Simulation summary

CH3CCH* → CH3CC* + H* on Mo(110)
functional: optB88-vdW//rev-vdW-DF2
remark: the same calculation in rev-vdW-DF2 missed its lab check
forward activation barrier from the adsorbed reactant: 1.12 eV
transition-state energy relative to the gas-phase reactant: -2.76 eV

reaction Ru(acac)3* → Ru(CH3C(O)CHC(CH2)O)(acac)2* + H* on Ru(0001) precovered with 3.8 NH per nm², 1.59 nm² cell, acac: acetylacetonate
functional: optB88-vdW//rev-vdW-DF2
remark: the same calculation in rev-vdW-DF2 missed its lab check on clean surfaces' barriers
forward activation barrier from the adsorbed reactant: 0.25 eV
coverage-induced shift of the transition-state energy from its clean-surface value, both relative to the gas phase: 0.90 eV